| Crystal | Space group | System | Method | Remark | Result |
|---|---|---|---|---|---|
| β-trisilicon tetranitride | - | B_Si center, charge -1, atom: Si with 4 N at 1.72 to 1.76 Å, 2.8 Å from the defect | HSE06 ΔSCF on r2SCAN geometries | such values missed their lab check; the frozen core may make Si's shifts 10 to 20% too large | Si 2p XPS chemical shift relative to the defect-free host -0.68 eV |
| elemental ruthenium | P63/mmc, No. 194 | cleavage along a (0001) plane decorated with N interstitials, 3.95 N per nm² or 1 per 4 primitive cells of the plane, neutral cell, cut between atomic planes 2.13 Å apart | PBEsol on rescaled r2SCAN geometries | not checked against measurements | W_sep(with N) − W_sep(pure) per N atom for rigid cleavage -1.89 eV; maximum traction under rigid separation (estimated at the r2SCAN peak-traction opening) 40.2 GPa; peak traction change Δσ_max/σ_max,0 relative to the pure crystal (estimated at the r²SCAN peak opening) -4.4 % |
| the reaction SiC* → C* + Si* on Mo(110) | - | - | RPBE//rev-vdW-DF2 | not checked against measurements | ΔE of reaction with adsorbates at infinite separation -0.24 eV |
| diamond cubic Si | Fd-3m | Mg on Si's site, charge -1, spin 1/2, about C3v symmetry, nucleus: Si with 4 Si at 2.34 to 2.36 Å, 6.17 Å from the atom with the most spin, mean of 3 alike | r2SCAN on HSE06 geometries | - | site spin magnetisation (Voronoi-cell integration) 0.018 electrons |
| GaEt3 adsorbed on bare α-Al2O3(0001) | - | coverage 0.73 per nm², intact | r2SCAN+rVV10 | not checked against measurements; at best metastable, as a reacted form is lower in r2SCAN+rVV10 | adsorption energy, defined as E(adsorbate/surface) − E(surface) − E(free adsorbate) -2.23 eV |
| O vacancy near the interface of Al2O3 on cation-terminated In0.5Ga0.5As(001) | - | 3.3 Å into the amorphous Al2O3 from interface 2, the lower cation-terminated (001) face of In0.5Ga0.5As against Al2O3, at a site bonded to 3 Al | HSE06 | one site in one model | total spin magnetisation in charge state 0 0.00 μ_B; shortest Al-Al distance across the vacancy in charge state 0 2.61 Å |
| single Ru adatom on the Cu(100) surface alloy with 25 at.% Ir in the outermost layer | - | - | r2SCAN+rVV10 | not checked against measurements; the adatom is metastable, as it's lower once it enters or rearranges the surface; the added element's arrangement is assumed | adatom migration barrier for hopping in the most favourable direction 1.019 eV; E_a for exchange with a surface atom 0.567 eV |
| amorphous SiO2 with 4.1×10¹⁴ OH/cm² | - | reaction [C2H2N3]* + MoCl5 → Cl* + [C2H2N3]MoCl4 at a full inhibitor layer of 1,2,4-triazole (bound by triazole + OH* → C2H2N3* + H2O; 3.4 per nm²), 1.45 nm² cell | r2SCAN+rVV10 | one patch of a glass that a learned potential made; the slab has a lower form | net Bader charge of the reacting Si atom at the TS 3.29 e; net Bader charge of the reacting N atom at the TS -0.76 e; net Bader charge of the reacting Mo atom at the TS 2.12 e; net Bader charge of the reacting Cl atom at the TS -0.73 e |
| freestanding ZrO2 membrane with (100) faces and 7 cation layers, derived from the polar oIII polymorph (Pca2_1) | - | polar axis c, bare | PBEsol on r2SCAN+rVV10 geometries | not checked against measurements | surface energy per unit area (mean of both faces) 1.46 J m⁻²; energy measured from that of the bulk P21/c monoclinic structure 387.1 meV per cation; ΔE_bulk of the parent phase relative to the m-phase (P21/c) 52.3 meV per cation; magnitude of the vacuum potential step across the slab 0.01 eV |
| amorphous In-Ga-Zn oxide (In:Ga:Zn = 5:1:6) | - | In atom (bonded to 4 O; to 5 O without the defect; 2.25 Å from the defect) at an O vacancy (charge +2; the missing O was bonded to 4 In; nearest metals In at 1.7 Å, In at 2.1 Å, In at 2.3 Å, In at 2.5 Å and Zn at 3.2 Å) | LAK on r2SCAN geometries | such values missed their lab check, which had only other elements; a learned potential made the glass; includes a lasting rearrangement of the glass | ¹¹⁵In C_Q 262 MHz |
| amorphous In2O3 | - | O atom (neighbours In at 2.14 Å (which has 5 O), In at 2.14 Å (5 O), In at 2.22 Å (5 O); 2.38 Å from the defect) at an O vacancy (charge +1; the missing O was bonded to 4 In; nearest metals In at 1.9 Å, In at 2.2 Å, In at 2.2 Å, In at 2.7 Å and In at 4.0 Å) | LAK on r2SCAN geometries | a learned potential made the glass; it may ionize in a larger cell; this form is never the stable one in HSE06 | l = 0 component of the spin population in the atom's PAW augmentation sphere 0.003 electrons; α minus β p-electron population in the atom's PAW sphere 0.045 electrons |
| GSFE-curve midpoint (u/b = 0.5, b = 1/6[11-2]) on (111) in random fcc Au0.75Pd0.25 | - | without segregation | r²SCAN | rough | normal displacement across the fault (positive for expansion) 0.09 Å |
| Ti | P63/mmc | slip by 1/3[-12-10] on (10-11) | LDA on r2SCAN geometries | not checked against measurements | γ_usf with in-plane atomic positions held fixed and relaxation along the plane normal 771 mJ/m² |
| tetragonal (P42/nmc) Hf0.5Zr0.5O2:Al with Al at a cation-site fraction of 12.5% and compensating V_O at an O-site fraction of 3.12% | - | clamped to the polar phase's (001) plane at -2% biaxial strain, in its own lowest orientation, one quasi-random Hf14Zr14Al4O62 cell | r2SCAN+rVV10 | the tetragonal cell is distorted, and is tetragonal only on average | ECN of Al 4.3; mean bond length at Al sites 1.818 Å; ECN of Hf 6.5; mean bond length at Hf sites 2.118 Å; ECN of Zr 6.7; mean bond length at Zr sites 2.143 Å |
| gas-phase reaction GeH3(NEtMe) → GeH3 + NEtMe | - | - | ωB97M(2)//PBE0-D3(BJ) | not checked against measurements | bond dissociation enthalpy at 298 K 301.0 kJ mol⁻¹ |
| polar orthorhombic (Pca21) HfO2 with Ce on 12.5% of the cation sites, with the dopants filling adjacent cation planes in turn, normal to the polar phase's c axis | - | stress-free, Hf28Ce4O64 cell | r2SCAN+rVV10 | - | a 5.270 Å; lattice constant b 5.077 Å; lattice parameter c 5.102 Å |